{"formula": "LaAg3Au", "sg": "P2_1/m", "xc": "r2SCAN meta-GGA", "width of the hyperbolic region [eV]": 0.00, "avg. Im ε_inter for λ from 800 to 2500 nm": 40}
{"formula": "VCrNi6", "sg": "Pmm2", "xc": "r2SCAN meta-GGA", "average partial charge on vanadium by Bader partitioning [e]": 1.16, "average partial charge on chromium by Bader partitioning [e]": 0.86, "average partial charge on nickel by Bader partitioning [e]": -0.34}
{"formula": "SrCo2Ga", "sg": "R-3m", "xc": "r2SCAN meta-GGA", "⟨V_Bader⟩(Sr) [Å³]": 21.9, "⟨V_Bader⟩(Co) [Å³]": 19.1, "⟨V_Bader⟩(Ga) [Å³]": 21.2}
{"formula": "Zr4AlGe", "sg": "P4/mcc", "xc": "r2SCAN meta-GGA", "EFG V_zz (Zr) [×10²¹ V/m²]": 6.84, "asymmetry parameter of the electric field gradient at Zr": 0.24, "magnitude of the Zr quadrupole coupling constant [MHz]": 29.1, "max. NQR freq. (Zr) [MHz]": 8.63, "EFG V_zz (Al) [×10²¹ V/m²]": 1.34, "asymmetry parameter of the electric field gradient at Al": 0.00}